DFT results

crystal & space group & functional & result & measured \\
\hline
MnAgCl3 & Cmcm & r²SCAN & crystallographic density Dx 4.24 g/cm^3; formation energy with respect to competing phases 26 meV per atom; E_coh per atom 3.20 eV/atom & - \\
BaPtO3 & P63/mmc & vdW-DF3-opt2 & crystallographic density Dx 8.32 g/cm^3; formation energy with respect to competing phases 19 meV per atom & - \\
KSCN & Cm & r²SCAN & crystallographic density Dx 1.59 g/cm^3; E_coh per atom 4.54 eV/atom & KSCN (Pbcm): density = 1.89 g/cm³ (293 to 298 K) \\
ZrTlTe2 & P63/mmc & r²SCAN & crystallographic density Dx 7.45 g/cm^3; E_coh per atom 3.86 eV/atom; DOS(EF) 0.66 per eV per atom & - \\
NbHSe2 & P63/mmc & vdW-DF-cx & crystallographic density Dx 6.32 g/cm^3; formation energy with respect to competing phases -59 meV per atom & - \\
copper silver selenide & C2/m & r2SCAN+rVV10 & crystallographic density Dx 7.26 g/cm^3; E_coh per atom 3.45 eV/atom; DOS(EF) 0.076 per eV per atom & AgCuSe (eucairite): density = 7.7 g/cm³ \\
Ni3V & I4/mmm & r²SCAN & crystallographic density Dx 8.66 g/cm^3; formation energy with respect to competing phases 23 meV per atom; E_coh per atom 4.86 eV/atom; DOS(EF) 0.53 per eV per atom & - \\
YCuAl2 & R-3m & r²SCAN & crystallographic density Dx 4.79 g/cm^3; formation energy with respect to competing phases 14 meV per atom; E_coh per atom 4.30 eV/atom; DOS(EF) 0.53 per eV per atom & - \\
B2 ZnGd & - & r²SCAN & crystallographic density Dx 8.03 g/cm^3; E_coh per atom 3.09 eV/atom; DOS(EF) 0.61 per eV per atom & density = 7.923 g/cm³ (CsCl type, powder, 302 K, X-ray diffraction) \\
CsRbO & F-43m & r2SCAN+rVV10 & crystallographic density Dx 4.74 g/cm^3; formation energy with respect to competing phases 37 meV per atom; E_coh per atom 2.61 eV/atom & - \\
AuSmGe & P63mc & GGA-PBE & crystallographic density Dx 10.48 g/cm^3; formation energy with respect to competing phases -84 meV per atom; DOS(EF) 0.18 per eV per atom & - \\
TiFe2Si & Fm-3m & r²SCAN & crystallographic density Dx 6.93 g/cm^3; E_coh per atom 5.20 eV/atom & - \\